| Compound | Symmetry | Functional | Remark | Maximum zone-center phonon frequency (no LO-TO splitting) [1/cm] |
|---|---|---|---|---|
| Ga5NiSc6 | Cmmm, #65 | PBEsol | without LO-TO splitting | 277 |
| In3AuCa3Ge2 | P-62m, #189 | PET-OMat-S (machine-learned potential) | without LO-TO splitting | 203 |
| NiPt2W | I4/mmm, #139 | EAM (force field) | without LO-TO splitting | 205 |
| VPd3 | P63/mmc | SevenNet-l3i5 (machine-learned potential) | without LO-TO splitting | 228 |
| CdBa2Sb2 | Cmc21, #36 | PBEsol | without LO-TO splitting | 139 |
| Cu2Sb3 | R-3c, #167 | SevenNet-0 (machine-learned potential) | without LO-TO splitting | 185 |
| Al2Cu3Ti | P63/mmc, #194 | PBEsol | without LO-TO splitting | 337 |
| AlGa4Sb5 | I-4, #82 | PET-OMAD-S (machine-learned potential) | without LO-TO splitting | 301 |
| Sc6SeS5 | C2/m, #12 | SevenNet-l3i5 (machine-learned potential) | without LO-TO splitting | 354 |
| Al2PdTi3 | Cmmm, #65 | PBEsol | without LO-TO splitting | 343 |
| Zn3RuHf4 | P4/mmm, #123 | PBEsol | without LO-TO splitting | 183 |
| Cu13Pt2 | P-1, #2 | PET-OMAD-S (machine-learned potential) | without LO-TO splitting | 241 |